{"compound": "AlClF₂* → AlF₂* + Cl* on the Al-terminated Ni₂Al₃(101̄1) surface", "method": "RPBE//rev-vdW-DF2", "Ea from the adsorbed reactant [eV]": 0.44, "saddle-point energy with respect to the gaseous reactant [eV]": -1.57}
{"compound": "the reaction RhCp(CO)2* → RhCp(CO)* + CO* on Rh(100)", "method": "RPBE//rev-vdW-DF2", "remark": "an adsorbate's ring lies on the surface, and has nearly left its metal", "Ea from the adsorbed reactant [eV]": 0.15}
{"compound": "reaction Zr(CH3O)(MeCp)* → Zr(CH3O)* + (MeCp)* on Al-terminated D023-ZrAl3(110)", "method": "r²SCAN+rVV10//rev-vdW-DF2", "remark": "the same calculation in rev-vdW-DF2 missed its lab check; DFT didn't follow the whole path; the saddle is mainly another motion than the bond's breaking", "Ea from the adsorbed reactant [eV]": 2.12}
{"compound": "reaction NiCp2* → Ni(Cp)* + (Cp)* on Ni/Si-terminated NiSi(010) (axes b < a < c)", "method": "RPBE//rev-vdW-DF2", "remark": "the path may rise further; may include a sideways shift of the top layer, which this method favours; only an estimate, as no saddle converged", "Ea from the adsorbed reactant [eV]": 1.58, "saddle-point energy with respect to the gaseous reactant [eV]": 0.68}
{"compound": "reaction dmap* → CH3N(CH3)CH2C(CH3)O* + H* on Al-terminated NiAl(100)", "system": "dmap: 1-dimethylamino-2-propoxide", "method": "rev-vdW-DF2", "remark": "this method missed its lab check; the barrier may be too low, as DFT didn't follow the whole path", "Ea from the adsorbed reactant [eV]": 0.93}
{"compound": "the reaction cyclo[CCCCHCHCH]* → CCHCHCHCC* on Si/Ti-terminated C54-TiSi2(131) (axes a < b < c)", "method": "RPBE//rev-vdW-DF2", "Ea from the adsorbed reactant [eV]": 1.43}
{"compound": "the reaction Ti(N(CH3)2)2Cl* → Ti(N(CH3)2)Cl* + N(CH3)2* on Si/Ti-terminated Ti5Si3(0001)", "method": "rev-vdW-DF2", "remark": "this method missed its lab check; the program warned about an electronic state", "Ea from the adsorbed reactant [eV]": 0.56}
{"compound": "formation of CH₃CH(CH₂)OH* and H* from CH₃CH(CH₃)OH* on the Mo(110) slab with Cp preadsorbed at a surface density of 2.3 nm⁻²", "system": "surface cell area 1.75 nm²", "method": "optB88-vdW//rev-vdW-DF2", "remark": "the same calculation in rev-vdW-DF2 missed its lab check on clean surfaces' barriers", "Ea from the adsorbed reactant [eV]": 0.81}
{"compound": "SiH₃Cl* → SiH₃* + Cl* on O-precovered, Si-terminated Mo₃Si(110) (17.0 O/nm²)", "system": "surface cell area 1.35 nm²", "method": "rev-vdW-DF2", "remark": "this method missed its lab check on clean surfaces' barriers; the surface itself rearranges; the layer rearranges into a lower form than its reference; it may split as it lands; the layer has a lower arrangement that the search missed; the barrier may be too high, as the path starts above the reactants' lowest state; counts from the reactant's rearranged layer; the top may be too high, as its layer is in a higher form than the reactant's; the search may have missed a lower arrangement of the layer; may include a further rebuilding of the surface", "Ea from the adsorbed reactant [eV]": 2.84}
{"compound": "the reaction SiH4* → SiH3* + H* on Si-terminated tetragonal MoSi2(112) precovered with 2.4 (CH3)3CN per nm²", "system": "1.65 nm² cell", "method": "r²SCAN+rVV10//rev-vdW-DF2", "remark": "the same calculation in rev-vdW-DF2 missed its lab check on clean surfaces' barriers", "Ea from the adsorbed reactant [eV]": 1.01, "activation energy of the reverse reaction from the separately adsorbed products [eV]": 2.01, "saddle-point energy with respect to the gaseous reactant [eV]": 0.75}
{"compound": "surface Al(CH₃)₂Cl splitting into Al(CH₃)Cl and CH₃, all adsorbed, on Al/Sc-terminated Al₃Sc(111) precovered with 3.0 C5H5 (Cp) per nm²", "system": "surface cell area 2.03 nm²", "method": "r²SCAN+rVV10//rev-vdW-DF2", "remark": "the same calculation in rev-vdW-DF2 missed its lab check on clean surfaces' barriers; the surface itself rearranges; may include a further rebuilding of the surface", "Ea from the adsorbed reactant [eV]": 0.84}
{"compound": "decomposition of surface-bound HCOOH to surface-bound HCOO and H on Ru(101̄5) with 8.9 coadsorbed CO per nm²", "system": "surface cell area 1.35 nm²", "method": "RPBE//rev-vdW-DF2", "remark": "the layer rearranges into a higher form than its reference, and a lower one may exist; the search may have missed a lower arrangement of the layer; the reactant is unbound in this method, so this means little", "Ea from the adsorbed reactant [eV]": 0.72}
{"compound": "splitting of surface-bound Ru(CH₃CH(CH₂)CH₃)Cl₃ into RuCl₃ and CH₃CH(CH₂)CH₃ adsorbates on the aluminum/ruthenium-terminated (110) face of RuAl", "method": "rev-vdW-DF2", "remark": "this method missed its lab check", "Ea from the adsorbed reactant [eV]": 0.77}
{"compound": "CH₃CH₂I* → C₂H₅* + I* on Pt(111)", "method": "r²SCAN+rVV10//rev-vdW-DF2", "remark": "the same calculation in rev-vdW-DF2 missed its lab check; further bonds break past the saddle", "Ea from the adsorbed reactant [eV]": 0.25, "saddle-point energy with respect to the gaseous reactant [eV]": -1.23}
{"compound": "the reaction SiH3CH3* → SiH2CH3* + H* on Co/Si-terminated CoSi(100) precovered with 3.4 CO per nm²", "system": "1.17 nm² cell", "method": "optB88-vdW//rev-vdW-DF2", "remark": "the same calculation in rev-vdW-DF2 missed its lab check on clean surfaces' barriers", "Ea from the adsorbed reactant [eV]": 0.24, "activation energy of the reverse reaction from the separately adsorbed products [eV]": 0.35, "saddle-point energy with respect to the gaseous reactant [eV]": -1.09}
{"compound": "reaction SiN(CH2CH(CH3)(O))(CH3)2* → dmap* + Si* on Ni(111)", "system": "dmap: 1-dimethylamino-2-propoxide", "method": "optB88-vdW//rev-vdW-DF2", "remark": "the same calculation in rev-vdW-DF2 missed its lab check", "Ea from the adsorbed reactant [eV]": 0.24}
{"compound": "reaction Mo(N(CH3)2)2N* → Mo(N(CH3)2)2* + N* on Mo/N-terminated β-Mo2N(001)", "method": "rev-vdW-DF2", "remark": "this method missed its lab check", "Ea from the adsorbed reactant [eV]": 1.53}
{"compound": "Ta(CH₃O)₄* → Ta(CH₃O)₃* + CH₃O* on the N-terminated ε-TaN(101̄1) surface", "method": "optB88-vdW//rev-vdW-DF2", "remark": "the same calculation in rev-vdW-DF2 missed its lab check", "Ea from the adsorbed reactant [eV]": 0.67}
{"compound": "surface reaction SiBr₃Cl(ads) → SiBr₃(ads) + Cl(ads) on ScSi(010) with mixed Sc/Si termination (c < a < b)", "method": "optB88-vdW//rev-vdW-DF2", "remark": "the same calculation in rev-vdW-DF2 missed its lab check; the path may rise further; it probably has a faster way to split; only an estimate, as no saddle converged; further bonds break past the saddle", "Ea from the adsorbed reactant [eV]": 0.00, "saddle-point energy with respect to the gaseous reactant [eV]": -3.43}
{"compound": "the reaction CHCNH2* → CHCNH* + H* on Co/Si-terminated CoSi2(110)", "method": "RPBE//rev-vdW-DF2", "Ea from the adsorbed reactant [eV]": 1.46, "saddle-point energy with respect to the gaseous reactant [eV]": -0.66}
{"compound": "splitting of surface-bound H₂O₂ into 2 surface-bound OH fragments on iridium(111) with a pre-existing oxygen coverage of 9.7 atoms per nm²", "system": "surface cell area 1.03 nm²", "method": "optB88-vdW//rev-vdW-DF2", "remark": "the same calculation in rev-vdW-DF2 missed its lab check on clean surfaces' barriers; the layer rearranges into a higher form than its reference, and a lower one may exist; a structure isn't fully relaxed; the search may have missed a lower arrangement of the layer", "Ea from the adsorbed reactant [eV]": 0.17, "activation energy of the reverse reaction from the separately adsorbed products [eV]": 1.84}
{"compound": "surface reaction CH₃CH(CH₃)NC(CH₃)NC(CH₃)CH₃* → CH₃CH(CH₃)NC(CH₃)N* + CH₃CCH₃* on θ-phase CuAl₂(101) (Al/Cu termination)", "method": "optB88-vdW//rev-vdW-DF2", "remark": "the same calculation in rev-vdW-DF2 missed its lab check", "Ea from the adsorbed reactant [eV]": 0.87, "saddle-point energy with respect to the gaseous reactant [eV]": -1.50}
{"compound": "dissociation of adsorbed cyclo[C(CH₃)(SiH)CHCHCHCH] into adsorbed MeCp and adsorbed SiH on Si-terminated ZrSi₂(021), with axes c < a < b", "method": "optB88-vdW//rev-vdW-DF2", "remark": "the same calculation in rev-vdW-DF2 missed its lab check", "Ea from the adsorbed reactant [eV]": 0.27}
{"compound": "H loss from SiH₃N(CH₃)₂* to give SiH₂N(CH₃)₂* and H* on the Si-terminated (112) facet of tetragonal-phase WSi₂ already carrying 8.0 Cl adatoms per nm²", "system": "surface cell area 1.24 nm²", "method": "rev-vdW-DF2", "remark": "this method missed its lab check on clean surfaces' barriers; the surface itself rearranges; the layer has a lower arrangement that the search missed; may include a further rebuilding of the surface", "Ea from the adsorbed reactant [eV]": 1.51}
{"compound": "SiBrN(CH₃)₂* → SiN(CH₃)₂* + Br* on the Si-terminated Mo₅Si₃(110) surface", "method": "rev-vdW-DF2", "remark": "this method missed its lab check", "Ea from the adsorbed reactant [eV]": 0.36}
{"compound": "reaction Al(hfac)* → Al* + hfac* on Cu(111)", "system": "hfac: hexafluoroacetylacetonate", "method": "r²SCAN+rVV10//rev-vdW-DF2", "remark": "the same calculation in rev-vdW-DF2 missed its lab check", "Ea from the adsorbed reactant [eV]": 2.08}
{"compound": "reaction Al(C₂H₅)₃* → Al(C₂H₅)₂* + C₂H₅* on Al-terminated Al₃Ti(110) precovered with 2.9 N(CH₃)₂ per nm²", "system": "surface cell area 1.4 nm²", "method": "rev-vdW-DF2", "remark": "this method missed its lab check on clean surfaces' barriers; it may split as it lands", "Ea from the adsorbed reactant [eV]": 0.37}
{"compound": "reaction AlH3(N(CH3)3)* → AlH2(N(CH3)3)* + H* on Al/Co-terminated CoAl(110) precovered with 3.3 CH2CHCH2 per nm²", "system": "surface cell area 0.91 nm²", "method": "rev-vdW-DF2", "remark": "this method missed its lab check on clean surfaces' barriers", "Ea from the adsorbed reactant [eV]": 0.26, "saddle-point energy with respect to the gaseous reactant [eV]": -2.49, "transition-state energy relative to that on the clean surface, both referenced to the gas phase [eV]": 0.91}
{"compound": "reaction Hf(CH3)(NH2)Cp2* → Hf(CH3)Cp2* + NH2* on Hf/N-terminated HfN(100)", "method": "RPBE//rev-vdW-DF2", "Ea from the adsorbed reactant [eV]": 0.84}
{"compound": "SiH₃Cl* → SiH₃* + Cl* on the Si-terminated NiSi₂(111) surface with 5.2 CH₂CHCH₂/nm² preadsorbed", "system": "surface cell area 1.15 nm²", "method": "optB88-vdW//rev-vdW-DF2", "remark": "the same calculation in rev-vdW-DF2 missed its lab check on clean surfaces' barriers; the surface itself rearranges; the layer has a lower arrangement that the search missed; the layer rearranges into a higher form than its reference, and a lower one may exist; the search may have missed a lower arrangement of the layer; only an estimate, as no saddle converged", "Ea from the adsorbed reactant [eV]": 2.31, "activation energy of the reverse reaction from the separately adsorbed products [eV]": 2.61}
{"compound": "reaction CH₃CH* → CH₃* + CH* on Al/Cu-terminated η2-CuAl(001) (axes b < c < a)", "method": "RPBE//rev-vdW-DF2", "Ea from the adsorbed reactant [eV]": 2.16}
{"compound": "reaction Si3H8* → SiH3SiH2* + SiH3* on Si-terminated MnP-type RhSi(011) (axes b < a < c) precovered with 4.4 PF3 per nm²", "system": "surface cell area 1.58 nm²", "method": "optB88-vdW//rev-vdW-DF2", "remark": "the same calculation in rev-vdW-DF2 missed its lab check on clean surfaces' barriers; it may split as it lands; only an estimate, as no saddle converged", "Ea from the adsorbed reactant [eV]": 0.76}